Simulation summary

LaTiO3 (C2/m), (001) surface, 17.5 Å film by r²SCAN => VBM depth below vacuum 2.62 eV
ScPoBr (No. 59) by r²SCAN+D3(BJ) => conduction-band effective mass 0.98 m_0
RhAsP (No. 14) by LDA (remark: doubtful: it includes the strain energy of another functional's geometry) => E_form -0.63 eV atom⁻¹
Ti3Ru3Ni2Al2 (No. 38), (010) surface, 4.1 Å thick film by HSEsol (remark: doubtful: it includes the strain energy of another functional's geometry) => surface energy γ 2.48 J/m²
ordered Cd0.875Zn0.125Se0.625Te0.375 (No. 6), point defect P_{Se} (site 2 of 5), substituted fraction x = 1/10 by HSE => calculated gap between the highest occupied and lowest unoccupied levels 0.000 eV
CoPdNi2 (P-6m2), Cu substituting for Pd, 1 in 9 by r²SCAN => ΔE_sub -0.30 eV
ordered Sc0.25Ga0.375Al0.375N (No. 6), point defect V_{N} (q = 0) (next to 1 Al and 3 Sc), 32-atom host supercell by HSE (remark: doubtful) => calculated largest energy gap near the Fermi level 1.006 eV
Sc6SeS5 (C2/m), (010) surface, 11.0 Å film by GGA-PBEsol => WF 2.97 eV
Zr2WSi2 (P4/mbm), (100) surface, 6.7 Å film by r²SCAN => surface energy γ 2.66 J/m²
SrCu2GeSe4 (No. 40), point defect In_{Ge}, 25% In doping by r²SCAN => lattice parameter along the a axis 10.75 Å, b-axis lattice constant 10.89 Å, c 6.625 Å, mean dopant–neighbour distance over the 4 closest atoms 2.570 Å, volume change per atom 1.455 %
Cs2Au2SnS4 (No. 15) by LDA => calculated largest energy gap near the Fermi level 1.987 eV, calculated gap between the highest occupied and lowest unoccupied levels 1.987 eV
V2WSi6 (No. 21), (001) surface, 19.1 Å thick film by r²SCAN+rVV10 => WF 4.25 eV
Rb2PdF2Cl2 (Cmmm), Br substituting for Cl, 1 in 8 by GGA-PBEsol => calculated gap between the highest occupied and lowest unoccupied levels 1.496 eV
Pb4CdSTe4 (No. 166), (11-20) surface, 4.4 Å thick film by GGA-PBEsol => surface energy γ 0.22 J/m²
TiMnCo4 (No. 216), point defect V_{Ti} (q = 0), 24-atom host supercell by SOGGA => mean density of states in a window of roughly ±0.4 eV centred on EF 1.187 states/eV per atom, near-EF spin polarization -35.25 %, cell spin magnetic moment 33.95 Bohr magnetons, highest spin magnetic moment among all atomic sites 3.351 Bohr magnetons
YbNiSb (F-43m), Al substituting for Ni, 1 in 8 by EV93 (remark: 4f moments left out) => mean density of states in a window of roughly ±0.4 eV centred on EF 0.751 states/eV per atom, cell spin magnetic moment 0.001 Bohr magnetons, highest spin magnetic moment among all atomic sites 0.000 Bohr magnetons
TaNb4Fe (No. 12) by PET-OMat-S (machine-learned potential) => compression modulus 183 GPa
ilmenite-type sodium manganese trichloride, (0001) surface, 12.3 Å thick film by HSE03 => VBM depth below vacuum 7.92 eV
SrZn3 (No. 12), (100) surface, 6.1 Å thick film by r²SCAN+rVV10 => WF 2.68 eV
nickel monosilicide (No. 59) by LDA => mean density of states in a window of roughly ±0.4 eV centred on EF 0.268 states/eV per atom
Pt4ZnCd2Al (No. 42) by HSE => mean density of states in a window of roughly ±0.4 eV centred on EF 0.201 states/eV per atom, E_mix (ref. Pt4Zn3Al and Pt4Cd3Al, both I4/mmm) 47.87 meV per atom
PdSn4 (No. 12), point defect Pb_{Sn} (site 3 of 3), substituted fraction x = 1/24 by optB88-vdW => mean density of states in a window of roughly ±0.4 eV centred on EF 0.450 states/eV per atom
Ba8AuIn2 (No. 12) by vdW-DF2 => mean density of states in a window of roughly ±0.4 eV centred on EF 0.979 states/eV per atom
LaMn6Sn4Ge2 (No. 191), (10-11) surface, 4.1 Å thick film by PBEsol+DMFT => calculated energy gap 0.00 eV